Calculated properties

Ca2TiO4 (Fddd), neutral Ca vacancy, 28-atom cell, from the pure elements by vdW-DF2 (remark: doubtful: it includes the strain energy of another functional's geometry) → defect formation energy 9.77 eV
orthorhombic Ca2YAu2AgIn3 (Amm2), (010) face, 20.3 Å film by DFT (LDA) (remark: doubtful: it includes the strain energy of another functional's geometry) → surface energy 1.10 J/m2
Ag2Ga2STe3 (C2) by DFT-r2SCAN → hole mass (harmonic mean over directions) 0.221 m_e, shear modulus (Hill average) 18.00 GPa, Young's modulus (Hill average) 48.19 GPa, Poisson's ratio (Hill average) 0.338, longitudinal speed of sound in a polycrystal 3.599 km/s, transverse speed of sound in a polycrystal 1.779 km/s
beta-MoB2 (R-3m), Mo-site Al (AlMo), 1 in 8 by DFT-HSE06 → density of states within about 0.4 eV of the Fermi level 0.181 states/eV per atom
monoclinic Pb3SSe2 (C2/c), S-site Cl (ClS), 1 in 6 by DFT-HSE06 (remark: doubtful: the k-mesh, or the interpolation on it, may be too coarse) → calculated widest gap near the Fermi level 0.811 eV
hexagonal Laves phase Be2W, neutral vacant W site (VW), 36-atom cell, Be-rich by SOGGA (remark: doubtful: it includes the strain energy of another functional's geometry) → defect formation energy 3.63 eV
monoclinic CoPd2 (C2/m), (100) face, 4.8 Å film by DFT-r2SCAN → surface energy 1.83 J/m2
V3PO7, thin film exposing the (11-20) face, about 8 Å thick (on the ordered crystal's own axes) by DFT-r2SCAN → electron affinity 4.14 eV